Computed values

Crystal; Symmetry; Case; Functional; Remark; Result
NiAuIn2; P-3m1; -; r2SCAN; -; volume 19.7 Å³ per atom
Mo2AsP; Pmc21; -; AM05; -; volume 14.9 Å³ per atom
AgB; P-3m1; on the lattice of PtB; r2SCAN; -; "mean distance to the nearest neighbour 1.949 Å; mean distance from the Ag site to its 4 nearest neighbours 2.338 Å"
NaMnCl3; R-3; -1.5% biaxial strain in the (11-20) plane; r2SCAN; without LO-TO splitting; highest zone-center phonon 251 cm⁻¹
Be4CdTe5; I-4m2; +1.6% uniaxial strain along [001]; HISS; -; "calculated smallest direct gap 2.800 eV; energy relative to the unstrained cell 1.451 meV/atom; uniaxial stress, positive in tension 1.206 GPa"
Ba2GeSe4; Ama2; -; HSE06; -; calculated smallest direct gap 2.975 eV
Li6OTe2; P-3m1; -; PBEsol+D4; without LO-TO splitting; highest zone-center phonon 529 cm⁻¹
MgCd2Zn2O5; R3m; -; optPBE-vdW; -; electron effective mass 0.11 electron masses
MgV2O6; C2/m; -; PBEsol; -; "lowest optical phonon at the zone centre (negative if imaginary) 90.34 cm⁻¹; mean lattice thermal conductivity at 300 K 2.925 W/(m K); mean lattice thermal conductivity at 300 K with a single isotope of each element 2.931 W/(m K)"
InBNP; R3m; at 15 GPa; WC; -; calculated band gap 0.16 eV
Al3NPAs; Imm2; -; r2SCAN; -; volume 17.1 Å³ per atom
Rb2AuCuSe2; C2/m; -; BEEF-vdW; -; volume 36.9 Å³ per atom
AgHfZn4; P6/mmm; -; PBEsol; -; "elastic constant C33 180.4 GPa; elastic constant C44 33.40 GPa; Drude plasma energy (mean over directions) 5.689 eV; Drude plasma energy (in the basal plane) 5.048 eV; Drude plasma energy (along c) 6.793 eV; resistivity times mean free path, ρλ (mean over directions) 11.32 10⁻¹⁶ Ω m²"
Sc3SbSe2Te4; R3m; -; SevenNet-l3i5+D3(BJ) (machine-learned potential); -; "elastic constant C44 18.60 GPa; Poisson's ratio (Hill average) 0.292"
NbNiSn; F-43m; -; LDA; -; "density of states within about 0.2 eV of the Fermi level 1.215 states/eV per atom; mean Fermi velocity 2.348 10⁵ m/s"
Eu2O2Se; P-3m1; -1% uniaxial strain along [11-20]; SevenNet-l3i5 (machine-learned potential); without LO-TO splitting; highest zone-center phonon 366 cm⁻¹